First-principles data

| Formula | Theory | Result |
|---|---|---|
| molybdenum Σ11(332) boundary hosting oxygen in interstitial void no. 1 | PET-MAD (a learned potential) | segregation energy normalised per defect -2.43 eV; specific grain-boundary energy 0.115 J m-2; excess volume per unit area 0.384 angstrom |
| (10-13) grain boundary in Ru with interstitial S at site 1 and substitutional S at the loose site | PET-MAD (a learned potential) | segregation energy normalised per defect -0.749 eV; specific grain-boundary energy -0.454 J m-2; excess volume per unit area 1.25 angstrom |
| Σ = 19 (116) boundary in molybdenum with carbon occupying interstice 3, sulfur substituting for the large-volume boundary atom and oxygen for the small-volume one | DFT-r2SCAN | segregation energy normalised per defect -1.55 eV; specific grain-boundary energy -0.293 J m-2; excess volume per unit area 1.23 angstrom; GB resistance-area product (RA) 1.298 fΩ m² |
| Mo Σ3(112) GB + C_i (interstitial site 2) + V_Mo (tight site) in a 3× cell | PET-MAD (a learned potential) | segregation energy normalised per defect -0.92 eV; excess volume per unit area 0.419 angstrom |
| a (20-21) grain boundary in Ru with O in hole 1 | r2SCAN (VASP, on a learned potential's structure, coarse mesh) | segregation energy normalised per defect -1.04 eV; specific grain-boundary energy 0.299 J m-2 |
| a Σ5(210) grain boundary in Rh with its tight atom taken out, in a 2-fold cell | PET-MAD (a learned potential) | segregation energy normalised per defect -1.53 eV; specific grain-boundary energy 1.55 J m-2; excess volume per unit area 0.314 angstrom |
| Si-doped Cu Σ5(210) grain boundary (interstitial site 1, 2× cell) | DFT-r2SCAN | segregation energy normalised per defect -0.444 eV; specific grain-boundary energy 0.759 J m-2; excess volume per unit area 0.741 angstrom; GB resistance-area product (RA) 0.3496 fΩ m² |
| Σ11(113) grain boundary in Cu with its roomy atom taken out and its tight atom taken out, in a 4-fold cell | PET-MAD (a learned potential) | segregation energy normalised per defect 0.0335 eV; specific grain-boundary energy 1.27 J m-2; excess volume per unit area 0.593 angstrom |
| C-doped W Σ5(310) grain boundary (interstitial site 1, 2× cell) | PET-MAD (a learned potential) | segregation energy normalised per defect -2.97 eV; excess volume per unit area 0.388 angstrom |
| Σ5(210) Co GB with B_i at site 1 | r2SCAN (our DFT code, relaxing) | segregation energy normalised per defect -2.28 eV; specific grain-boundary energy -1.18 J m-2; excess volume per unit area 0.418 angstrom |
| a (10-15) grain boundary in Ru with C in hole 2 | DFT-r2SCAN | segregation energy normalised per defect -1.36 eV; specific grain-boundary energy 1.23 J m-2; excess volume per unit area 0.299 angstrom; GB resistance-area product (RA) 0.7184 fΩ m² |
| Σ19(116) grain boundary in Cu with C in hole 1 and C for its roomy atom, in a 2-fold cell | PET-MAD (a learned potential) | segregation energy normalised per defect -0.723 eV; specific grain-boundary energy 0.491 J m-2; excess volume per unit area 0.431 angstrom |